Simulation summary

* Ca2LaSbO6 (space group P21/c): r2SCAN, harmonic lowest optical phonon at Γ (negative if imaginary) by r2SCAN 50 cm⁻¹, highest phonon at Γ without the LO shift by r2SCAN 693 cm⁻¹, lowest phonon among the waves that double the cell (negative if imaginary) by r2SCAN -66 cm⁻¹, most imaginary phonon (negative, or 0 if there is none) by r2SCAN -66 cm⁻¹, top of the phonon spectrum by r2SCAN 704 cm⁻¹
* LuOF (lutetium oxyfluoride) (space group P21/c), element: F: r2SCAN+rVV10, harmonic lowest optical phonon at Γ (negative if imaginary) by r2SCAN 66 cm⁻¹, highest phonon at Γ without the LO shift by r2SCAN 644 cm⁻¹, lowest phonon among the waves that double the cell (negative if imaginary) by r2SCAN 48 cm⁻¹, most imaginary phonon (negative, or 0 if there is none) by r2SCAN 0 cm⁻¹, top of the phonon spectrum by r2SCAN 659 cm⁻¹, mean phonon frequency by r2SCAN 296 cm⁻¹
* SrTl7 (space group Fm-3m): r2SCAN, harmonic lowest optical phonon at Γ (negative if imaginary) by r2SCAN -5 cm⁻¹, highest phonon at Γ without the LO shift by r2SCAN 114 cm⁻¹, lowest phonon among the waves that double the cell (negative if imaginary) by r2SCAN -1 cm⁻¹, top of the phonon spectrum by r2SCAN 114 cm⁻¹
* LaSnO (space group P4/nmm): r2SCAN, harmonic lowest optical phonon at Γ (negative if imaginary) by r2SCAN 43 cm⁻¹, highest phonon at Γ without the LO shift by r2SCAN 429 cm⁻¹, lowest phonon among the waves that double the cell (negative if imaginary) by r2SCAN 27 cm⁻¹, most imaginary phonon (negative, or 0 if there is none) by r2SCAN 0 cm⁻¹, top of the phonon spectrum by r2SCAN 517 cm⁻¹, mean phonon frequency by r2SCAN 191 cm⁻¹
* ZrCuSiAs-type LaMnAsO: harmonic phonons (r2SCAN, with PBEsol+U's Born charges) lowest optical phonon at Γ (negative if imaginary) by r2SCAN 62 cm⁻¹, highest phonon at Γ without the LO shift by r2SCAN 427 cm⁻¹, lowest phonon among the waves that double the cell (negative if imaginary) by r2SCAN 38 cm⁻¹, most imaginary phonon (negative, or 0 if there is none) by r2SCAN 0 cm⁻¹, top of the phonon spectrum by r2SCAN 523 cm⁻¹, mean phonon frequency by r2SCAN 206 cm⁻¹
* Rb3Tl3Bi2 (space group Cmcm): r2SCAN, harmonic lowest optical phonon at Γ (negative if imaginary) by r2SCAN 11 cm⁻¹, highest phonon at Γ without the LO shift by r2SCAN 106 cm⁻¹, lowest phonon among the waves that double the cell (negative if imaginary) by r2SCAN 2 cm⁻¹, most imaginary phonon (negative, or 0 if there is none) by r2SCAN 0 cm⁻¹, top of the phonon spectrum by r2SCAN 109 cm⁻¹, mean phonon frequency by r2SCAN 55 cm⁻¹
* YScSe3 (space group Pnma): r2SCAN, harmonic lowest optical phonon at Γ (negative if imaginary) by r2SCAN 14 cm⁻¹, highest phonon at Γ without the LO shift by r2SCAN 279 cm⁻¹, lowest phonon among the waves that double the cell (negative if imaginary) by r2SCAN 30 cm⁻¹, most imaginary phonon (negative, or 0 if there is none) by r2SCAN 0 cm⁻¹, top of the phonon spectrum by r2SCAN 301 cm⁻¹, mean phonon frequency by r2SCAN 148 cm⁻¹
* Ag6Pb3ZnFe2S12 (space group I-4): r2SCAN, harmonic lowest optical phonon at Γ (negative if imaginary) by r2SCAN 24 cm⁻¹, highest phonon at Γ without the LO shift by r2SCAN 321 cm⁻¹, lowest phonon among the waves that double the cell (negative if imaginary) by r2SCAN 14 cm⁻¹, most imaginary phonon (negative, or 0 if there is none) by r2SCAN 0 cm⁻¹, top of the phonon spectrum by r2SCAN 329 cm⁻¹, mean phonon frequency by r2SCAN 158 cm⁻¹